Relaxed structures from a DFT study of As on N's site next to Li on Ga's site in GaN (P63mc)

They can include metastable forms, forms that only their symmetry keeps from distorting, and reference structures, such as a clean host or a free molecule. Many lattices were held, and may come from another functional. Learned potentials proposed many of the starting structures, and made any amorphous part.

A supercell with the defect (1 As, 77 Ga, 1 Li and 77 N atoms, charge +1, net moment 1 μB), relaxed in HSE06:
156
Lattice="11.1438 -2.7574 5.1846 -1.592 -8.2721 10.3692 6.3679 -5.5148 -10.3692" pbc="T T T"
N 7.967 -6.433 -8.417
Ga 6.369 -7.343 -7.781
N 9.557 -7.357 -5.832
N 12.736 -7.354 -5.813
N 6.379 -7.322 -5.825
N 4.767 -4.584 -5.824
Ga 6.391 -9.148 -5.179
Ga 4.781 -6.423 -5.184
Ga 7.975 -6.424 -5.211
Ga 11.141 -6.434 -5.191
N 6.375 -9.174 -3.222
N 9.549 -9.201 -3.235
N 12.729 -9.185 -3.222
N 15.918 -9.19 -3.231
N 4.791 -6.425 -3.222
N 7.979 -6.418 -3.244
N 11.133 -6.431 -3.234
N 3.189 -3.679 -3.227
N 6.377 -3.663 -3.245
Ga 8.031 -4.531 -2.797
Ga 4.776 -10.106 -2.6
Ga 7.957 -10.114 -2.593
Ga 11.144 -10.116 -2.592
Ga 14.325 -10.103 -2.592
Ga 9.554 -7.37 -2.592
Ga 15.913 -7.355 -2.599
Ga 6.389 -7.331 -2.586
Ga 12.725 -7.348 -2.592
Ga 4.794 -4.591 -2.607
N 10.838 -4.635 -0.671
N 6.357 -12.878 -0.648
N 4.777 -10.108 -0.645
N 7.952 -10.13 -0.639
N 11.166 -10.138 -0.642
N 14.33 -10.085 -0.636
N 9.583 -7.476 -0.641
N 3.208 -7.342 -0.634
N 6.405 -7.335 -0.624
N 12.719 -7.336 -0.634
N 4.821 -4.59 -0.64
N 3.184 -1.839 -0.648
As 8.849 -4.439 -0.484
Ga 7.945 -11.959 -0.006
Ga 11.158 -11.962 -0.002
Ga 4.773 -11.947 0.003
Ga 14.321 -11.921 -0.005
Ga 9.573 -9.277 0.007
Ga 3.188 -9.187 -0.002
Ga 6.366 -9.204 -0.004
Ga 12.734 -9.189 0.001
Ga 11.108 -6.484 0.017
Ga 4.802 -6.439 0.02
Ga 14.317 -6.442 0.003
Ga 3.165 -3.673 0
Ga 1.585 -0.922 0.002
Ga 8.035 -6.618 0.128
Ga 6.184 -3.509 0.107
N 9.556 -14.716 1.942
N 7.961 -11.954 1.947
N 11.15 -11.952 1.949
N 6.356 -9.199 1.945
N 3.193 -3.682 1.949
N 4.772 -11.95 1.954
N 14.332 -11.941 1.953
N 3.176 -9.192 1.955
N 9.563 -9.212 1.956
N 12.743 -9.195 1.956
N 7.954 -6.496 2.045
N 11.139 -6.452 1.962
N 1.593 -6.434 1.957
N 4.778 -6.441 1.966
N 6.368 -3.682 1.976
N 9.539 -3.677 2.066
Ga 6.366 -12.868 2.579
Ga 9.561 -12.871 2.572
Ga 12.74 -12.861 2.593
Ga 4.768 -10.114 2.584
Ga 7.957 -10.107 2.571
Ga 11.154 -10.123 2.597
Ga 14.339 -10.106 2.593
Ga 3.177 -7.356 2.593
Ga 6.348 -7.381 2.633
Ga 9.567 -7.39 2.636
Ga 12.739 -7.363 2.591
Ga 1.591 -4.595 2.594
Ga 4.763 -4.615 2.618
Ga 7.98 -4.62 2.608
Ga 11.111 -4.624 2.619
Ga 3.186 -1.841 2.586
Ga 6.377 -1.816 2.616
N 6.373 -12.853 4.536
N 9.569 -12.876 4.518
N 4.757 -10.102 4.539
N 7.96 -10.077 4.511
N 3.17 -7.353 4.547
N 12.746 -7.36 4.545
N 1.59 -4.592 4.547
N 14.322 -15.614 4.574
N 12.739 -12.862 4.551
N 11.152 -10.113 4.551
N 6.352 -7.358 4.571
N 9.563 -7.353 4.572
N 4.774 -4.6 4.555
N 7.946 -4.604 4.564
N 11.149 -4.607 4.565
Ga 7.989 -11.913 5.093
Ga 12.732 -14.699 5.197
Ga 4.768 -11.938 5.151
Ga 11.145 -11.95 5.182
Ga 3.171 -9.186 5.181
Ga 6.364 -9.194 5.188
Ga 9.557 -9.19 5.188
Ga 12.745 -9.197 5.187
Ga 1.587 -6.427 5.185
Ga 4.767 -6.439 5.198
Ga 7.954 -6.439 5.193
Ga 11.152 -6.438 5.2
Ga 3.185 -3.679 5.187
Ga 6.367 -3.68 5.197
Ga 9.545 -3.681 5.18
N 8.016 -11.874 7.008
N 12.726 -14.705 7.147
N 3.168 -9.194 7.134
N 6.364 -9.187 7.132
N 9.566 -9.165 7.131
N 1.578 -6.44 7.135
N 4.768 -6.438 7.144
N 7.955 -6.427 7.144
N 11.158 -6.423 7.144
N 11.132 -11.951 7.153
Ga 9.513 -12.854 7.718
Ga 12.727 -12.869 7.762
Ga 1.578 -10.113 7.767
Ga 4.78 -10.095 7.758
Ga 7.975 -10.078 7.793
Ga 11.134 -10.101 7.764
Ga 6.369 -7.353 7.782
Ga -0.02 -7.348 7.771
Ga 3.176 -7.35 7.771
Ga 9.557 -7.328 7.765
N 12.687 -12.872 9.724
N 4.785 -10.074 9.72
N 11.118 -10.105 9.728
N 8.004 -9.98 9.697
N 3.179 -7.343 9.724
N 6.372 -7.341 9.733
N 9.577 -7.261 9.719
Ga 9.559 -9.066 10.327
Ga 11.164 -11.919 10.367
Ga 3.163 -9.156 10.363
Ga 6.423 -9.187 10.369
Li 8.791 -11.281 10.88
N 11.102 -11.958 12.298
N 6.361 -9.182 12.329
N 9.536 -9.197 12.302
Ga 7.928 -10.102 13.001
